{"formula": "Sc2SnN", "sg": "R-3m", "xc": "r²SCAN", "ratio of absorption cross-section to particle volume for a small sphere suspended in water at wavelengths of 400 to 700 nm [μm²/μm³]": 17, "ratio of absorption cross-section to particle volume for a small sphere suspended in water at wavelengths of 700 to 1350 nm [μm²/μm³]": 5.6}
{"formula": "Ag6Al4Ba", "sg": "P-6m2, hexagonal", "xc": "r²SCAN", "interband part of Im ε(ω) at a photon energy of 0.5 eV": 125, "interband part of Im ε(ω) at a photon energy of 0.75 eV": 60, "interband part of Im ε(ω) at a photon energy of 1 eV": 35, "interband part of Im ε(ω) at a photon energy of 1.25 eV": 29, "interband part of Im ε(ω) at a photon energy of 1.5 eV": 17, "interband part of Im ε(ω) at a photon energy of 2 eV": 12}
{"formula": "Au3Y2Zn", "sg": "Fmmm, orthorhombic", "xc": "r²SCAN", "Zn-site Vzz [×10²¹ V/m²]": 11.5, "Zn-site field-gradient asymmetry parameter": 0.04, "size of the Zn NMR quadrupolar coupling CQ [MHz]": 34.0, "highest nuclear quadrupole resonance frequency of zinc [MHz]": 10.2}
{"formula": "Sr4ZrTi3O12", "sg": "P4/mmm", "xc": "r2SCAN shifted to the HSE06 gap", "ordinary-ray index of refraction at a wavelength of 589 nm": 2.22, "refractive index at 589 nm for light polarized along c": 2.23}
{"formula": "AgCa", "sg": "Pnma, orthorhombic", "xc": "r²SCAN", "DOS at EF [per eV per atom]": 0.53}
{"formula": "Al9LaNi3", "sg": "R32, rhombohedral", "xc": "r²SCAN", "La 5d projected DOS at the Fermi level (states/eV per La atom)": 0.52, "La 4f projected DOS at the Fermi level (states/eV per La atom)": 0.042, "Ni 3d projected DOS at the Fermi level (states/eV per Ni atom)": 0.18, "Al 3p projected DOS at the Fermi level (states/eV per Al atom)": 0.14}
{"formula": "CuSnU", "sg": "P63/mmc, hexagonal", "xc": "r²SCAN", "modulus of elasticity in shear [GPa]": 43.6, "Young's modulus [GPa]": 110, "Poisson's ratio (μ)": 0.26, "density ρ [g/cm3]": 10.2, "bulk modulus (K) [GPa]": 73.0, "elastic anisotropy (universal index)": 0.47}
{"formula": "Co3MnN", "sg": "Pm-3m, cubic", "xc": "r²SCAN", "remark": "metallic, and in good metals electrons carry most of the heat", "Pugh's ratio B/G": 1.82, "longitudinal elastic wave velocity (vl) [km s⁻¹]": 6.99, "speed of sound (transverse waves) [km s⁻¹]": 3.94, "average elastic wave velocity vm [km s⁻¹]": 4.38, "Debye temperature [K]": 596, "minimum lattice thermal conductivity κ_min [W m-1 K-1]": 1.7}